First-principles data

r²SCAN+D3(BJ) gives a neutral Tl antisite on the Ba site (Tl_Ba) in Ba2TlNbO6 [R-3, no. 148] (30-atom cell, from the pure elements) a formation energy of 6.45 eV.

PBEsol+U+SOC predicts that the (11-20) LiCrSe2 surface [R-3m, no. 166] (14.6 Å film) (remark: doubtful: it includes the strain energy of another functional's geometry) has a surface energy of 0.85 J/m2.

GGA-PBEsol predicts that Se substituting for Te in Sc3As2Te [P63/mmc] (1 in 8) has a substitution energy of -0.70 eV.

HSE12 gives a neutral O interstitial in Sn3PtS5Te3 [Cm] (24-atom cell) a density of states within about 0.4 eV of the Fermi level of 0.071 states/eV per atom.

HISS predicts that the (010) FeCo5Al6 surface [Cmmm, no. 65] (6.0 Å film) (remark: doubtful) has a work function of 4.69 eV.

GGA-PBEsol gives CuAgHgSiS4 [Pc, no. 7] an electron effective mass of 0.14 m_e.

WC predicts that the (100) VMo4 surface [C2/m, no. 12] (18.9 Å film) (remark: doubtful: it includes the strain energy of another functional's geometry) has a surface energy of 3.18 J/m2.

PBEsol+SOC gives Pt3Ni [Pmmm, no. 47] a calculated band gap of 0.00 eV.

PET-OMat-S (machine-learned potential) predicts that Ta substituting for Ir in NbIr3 [Pm-3m] (1 in 24) has a substitution energy of 0.52 eV.

MS0 gives CdI2-type HfTe2 (remark: doubtful) a density of states within about 0.4 eV of the Fermi level of 0.225 states/eV per atom.

r²SCAN predicts that the (110) surface of Mg2Hf2Ti [I4/mmm] (8.5 Å film) has a surface energy of 1.54 J/m2.

r²SCAN predicts that TiSnGe2O8 [Immm, no. 71] has a formation energy of -2.20 eV/atom.